compound; symmetry; case; method; result
cubic BaFeO3; -; uniaxial strain ∥ [111]: +2.4%, transverse dimensions constant; PBEsol+DMFT; "largest lasting moment of a d shell in the paramagnet 3.847 μB; largest instantaneous moment of a d shell 3.998 μB"
Nb2Ag; I4/mmm, no. 139; -; PBEsol+DMFT; "largest lasting moment of a d shell in the paramagnet 0.104 μB; largest instantaneous moment of a d shell 1.749 μB; mass enhancement of the quasiparticles 1.112"
Ta3NbFe4Co4Ga4; P-43m; -3% biaxial strain in the (111) plane; PBEsol+DMFT; "largest lasting moment of a d shell in the paramagnet 0.514 μB; largest instantaneous moment of a d shell 1.719 μB; mass enhancement of the quasiparticles 1.725"
Na2MnSiSe4; P-4, no. 81; -; PBEsol+DMFT; "largest lasting moment of a d shell in the paramagnet 4.792 μB; largest instantaneous moment of a d shell 4.814 μB"
Ag2MoBr6; R-3, no. 148; -; PBEsol+DMFT; "largest lasting moment of a d shell in the paramagnet 2.152 μB; largest instantaneous moment of a d shell 2.597 μB"
SnHfMoS6; P3m1, no. 156; -; PBEsol+DMFT; "largest lasting moment of a d shell in the paramagnet 0.425 μB; largest instantaneous moment of a d shell 1.910 μB; mass enhancement of the quasiparticles 1.390"
LuFe2CoC; P4/mmm, no. 123; -; PBEsol+DMFT; "largest lasting moment of a d shell in the paramagnet 0.990 μB; largest instantaneous moment of a d shell 1.967 μB; mass enhancement of the quasiparticles 2.375"
Ni2Co3Ru5; Amm2, no. 38; ordered Amm2 structure with 30% unlike-atom pairs; PBEsol+DMFT; "largest lasting moment of a d shell in the paramagnet 0.781 μB; largest instantaneous moment of a d shell 1.640 μB; mass enhancement of the quasiparticles 1.753"
CsCl-type cobalt monosilicide; -; under uniaxial strain of +0.5% in the [111] direction; PBEsol+DMFT; "largest lasting moment of a d shell in the paramagnet 0.257 μB; largest instantaneous moment of a d shell 1.311 μB; mass enhancement of the quasiparticles 1.448"
Zr2VSi2; P4/mbm, no. 127; -; PBEsol+DMFT; "largest lasting moment of a d shell in the paramagnet 0.507 μB; largest instantaneous moment of a d shell 1.984 μB; mass enhancement of the quasiparticles 1.303"
ErFeC2; Amm2, no. 38; -; PBEsol+DMFT; "largest lasting moment of a d shell in the paramagnet 0.472 μB; largest instantaneous moment of a d shell 1.790 μB; mass enhancement of the quasiparticles 1.466"
δ′-niobium mononitride; P63/mmc, no. 194; -; PBEsol+DMFT; "largest lasting moment of a d shell in the paramagnet 0.054 μB; largest instantaneous moment of a d shell 1.565 μB; mass enhancement of the quasiparticles 1.073"
PdNi2; C2/m, no. 12; -; PBEsol+DMFT; "largest lasting moment of a d shell in the paramagnet 0.483 μB; largest instantaneous moment of a d shell 1.047 μB; mass enhancement of the quasiparticles 2.668"
Ti2Si; I4/mcm; on the lattice of Ti2Ge; PBEsol+DMFT; "largest lasting moment of a d shell in the paramagnet 0.117 μB; largest instantaneous moment of a d shell 1.650 μB; mass enhancement of the quasiparticles 1.185"
La2Cr2C3; C2/m, no. 12; -; PBEsol+DMFT; "largest lasting moment of a d shell in the paramagnet 0.175 μB; largest instantaneous moment of a d shell 1.873 μB; mass enhancement of the quasiparticles 1.136"
Be5Fe; F-43m, no. 216; -; PBEsol+DMFT; "largest lasting moment of a d shell in the paramagnet 0.793 μB; largest instantaneous moment of a d shell 1.753 μB"